compound; symmetry; functional; result
Fr2Tl3Pb; C2/c; r²SCAN; "6s-projected electron count per Tl site in the occupied bands 1.6; centroid of the occupied Tl 6s PDOS (EF = 0) -5.81 eV; 6p-projected electron count per Tl site in the occupied bands 1.8; centroid of the occupied Tl 6p PDOS (EF = 0) -2.21 eV; 6s-projected electron count per Pb site in the occupied bands 1.7; centroid of the occupied Pb 6s PDOS (EF = 0) -8.04 eV"
Ti3Rh5; No. 65; r²SCAN; "3d-projected electron count per Ti site in the occupied bands 2.7; centroid of the occupied Ti 3d PDOS (EF = 0) -2.73 eV; 4d-projected electron count per Rh site in the occupied bands 8.3; centroid of the occupied Rh 4d PDOS (EF = 0) -3.08 eV"
NiTeS; Pmn21; r²SCAN; "3p-projected electron count per S site in the occupied bands 4.6; occupied S 3p band center relative to the valence band maximum -4.53 eV"
Cs2TaCl6; No. 225; r2SCAN+rVV10; "5p-projected electron count per Cs site in the occupied bands 6.0; occupied Cs 5p band center relative to the valence band maximum -8.82 eV; 5d-projected electron count per Ta site in the occupied bands 3.4; 3p-projected electron count per Cl site in the occupied bands 5.5; occupied Cl 3p band center relative to the valence band maximum -4.46 eV"
YbRh3B2; No. 191; r²SCAN; "2p-projected electron count per B site in the occupied bands 2.3; centroid of the occupied B 2p PDOS (EF = 0) -4.67 eV"
IrPd2Al4; No. 65; r²SCAN; "5d-projected electron count per Ir site in the occupied bands 8.2; centroid of the occupied Ir 5d PDOS (EF = 0) -3.18 eV; 4d-projected electron count per Pd site in the occupied bands 9.3; centroid of the occupied Pd 4d PDOS (EF = 0) -4.32 eV; 3p-projected electron count per Al site in the occupied bands 2.1; centroid of the occupied Al 3p PDOS (EF = 0) -4.05 eV"
Mg2ZrO4; No. 12; r²SCAN; "4d-projected electron count per Zr site in the occupied bands 1.7; occupied Zr 4d band center relative to the valence band maximum -2.90 eV; 2p-projected electron count per O site in the occupied bands 5.2; occupied O 2p band center relative to the valence band maximum -1.81 eV"
NiP3O9; No. 56; r2SCAN+U; "3d-projected electron count per Ni site in the occupied bands 8.0; occupied Ni 3d band center relative to the valence band maximum -3.06 eV; 3p-projected electron count per P site in the occupied bands 1.1; occupied P 3p band center relative to the valence band maximum -5.97 eV; 2p-projected electron count per O site in the occupied bands 5.0; occupied O 2p band center relative to the valence band maximum -3.24 eV"